First-principles data

Q: What does PBEsol on HSE06 geometries give for an interstitial vanadium atom in Si (charge +2, spin 3/2, about Td symmetry, nucleus: V with 10 Si at 2.47 to 2.76 Å, part of the defect and with the most spin) (remark: transition-metal guests' couplings missed their lab check; the orbital term is left out, and may be large)?
A: The isotropic ⁵¹V hyperfine coupling a is -44.5 MHz and the axial ⁵¹V hyperfine coupling b (A∥ = a + 2b) is 0.00 MHz.